According to DFT (r2SCAN), a neutral nitrogen vacancy defect (Vac_N) in BAs3N (P1) (N-rich chemical potentials) has a ΔEf of 7.72 eV.